formula & space group & case & functional & remark & result \\
\hline
tetragonal MnGaSi & I4/mmm & (001) in-plane biaxial strain of -2% & HSE06 & - & DOS within ~0.2 eV of E$_F$ 0.230 states/eV per atom; strain energy per atom 12.19 meV per atom; average in-plane normal stress (+ tensile, − compressive) -7.485 GPa \\
hexagonal MgSn & P$\bar{6}$m2 & cell parameters taken from InSn & rMS-RPBEl & - & DOS within ~0.2 eV of E$_F$ 0.483 states/eV per atom \\
WC-type ruthenium monoboride & - & - & WC & - & DOS within ~0.2 eV of E$_F$ 0.281 states/eV per atom; mean Fermi speed 6.556 10⁵ m/s \\
CsCl-type RhIn & - & (110) in-plane biaxial strain of -0.8% & WC & - & DOS within ~0.2 eV of E$_F$ 0.609 states/eV per atom; mean Fermi speed 4.005 10⁵ m/s \\
tetragonal LaZn$_5$P & P4/mmm & - & r2SCAN & - & DOS within ~0.2 eV of E$_F$ 0.560 states/eV per atom \\
orthorhombic Sc$_4$P$_3$S & Cmmm & - & rMS-RPBEl & - & DOS within ~0.2 eV of E$_F$ 0.209 states/eV per atom \\
monoclinic SnGeSi & C2/m & -2.4% (100) biaxial strain, out-of-plane dimension fixed & rev-vdW-DF2 & - & DOS within ~0.2 eV of E$_F$ 0.038 states/eV per atom \\
orthorhombic Nb$_4$Co & Fmmm & - & r²SCAN+rVV10 & - & DOS within ~0.2 eV of E$_F$ 1.125 states/eV per atom \\
trigonal Sn$_3$TeS$_2$Se$_3$ & P3m1 & - & v2-sregTM & - & DOS within ~0.2 eV of E$_F$ 0.151 states/eV per atom \\
tetragonal InSc & P4/mmm & - & LDA & - & DOS within ~0.2 eV of E$_F$ 0.978 states/eV per atom; mean Fermi speed 2.823 10⁵ m/s \\
Ca2In & I4/mmm & - & rev-vdW-DF2 & - & DOS within ~0.2 eV of E$_F$ 0.675 states/eV per atom; mean Fermi speed 5.513 10⁵ m/s \\
RuRh4Ti5 & P4/mmm & - & OFR2 & - & DOS within ~0.2 eV of E$_F$ 1.138 states/eV per atom \\
tetragonal Nb$_3$W$_2$V & P4/mmm & - & r2SCAN & - & DOS within ~0.2 eV of E$_F$ 1.026 states/eV per atom \\
cubic TiTaW$_2$ & F$\bar{4}$3m & - & TPSS & - & DOS within ~0.2 eV of E$_F$ 1.110 states/eV per atom; mean Fermi speed 5.277 10⁵ m/s \\
orthorhombic lanthanum monogermanide (LaGe) & Pnma & - & PBEsol & - & DOS within ~0.2 eV of E$_F$ 0.859 states/eV per atom \\
orthorhombic B$_3$AlP$_3$As & Amm2 & P = 3 GPa & WC & - & DOS within ~0.2 eV of E$_F$ 0.070 states/eV per atom \\
Pt3Al & Pm-3m & +0.8% biaxial strain in the (110) plane & r²SCAN+SOC & - & DOS within ~0.2 eV of E$_F$ 0.622 states/eV per atom; mean Fermi speed 3.607 10⁵ m/s; strain energy per atom 2.429 meV per atom; average in-plane normal stress (+ tensile, − compressive) 3.289 GPa \\
orthorhombic Ir$_2$RhZn & Pmm2 & - & HSE06 & - & DOS within ~0.2 eV of E$_F$ 0.643 states/eV per atom; mean Fermi speed 4.307 10⁵ m/s \\
La2AuZnSi2 & P-6m2 & - & MS2 & - & DOS within ~0.2 eV of E$_F$ 0.810 states/eV per atom \\
PrRhSi & P4/nmm & - & PBEsol & - & DOS within ~0.2 eV of E$_F$ 2.030 states/eV per atom; spin polarisation near the Fermi level 85.57 %; maximum local spin moment 1.982 μB \\
rhombohedral NbIr$_3$Si$_4$ & R3 & - & LDA & - & DOS within ~0.2 eV of E$_F$ 0.434 states/eV per atom \\
tetragonal MnPt$_5$Fe$_2$ & I4/mmm & - & HSEsol & not the ground state & DOS within ~0.2 eV of E$_F$ 0.364 states/eV per atom; spin polarisation near the Fermi level 1.02 %; maximum local spin moment 4.346 μB \\
monoclinic RbCsPb$_2$As$_2$ & C2/m & - & optB88-vdW & - & DOS within ~0.2 eV of E$_F$ 0.060 states/eV per atom \\
trigonal Ag$_2$ZnGa$_2$ & P$\bar{3}$m1 & - & r2SCAN & - & DOS within ~0.2 eV of E$_F$ 0.198 states/eV per atom; direction-averaged ω$_p$ 6.468 eV; basal-plane Drude plasma energy ħω_p 6.412 eV; unscreened plasma frequency along c 6.579 eV; (ρλ)_avg over directions 13.72 10⁻¹⁶ Ω m²; (ρλ)_ab 14.04 10⁻¹⁶ Ω m² \\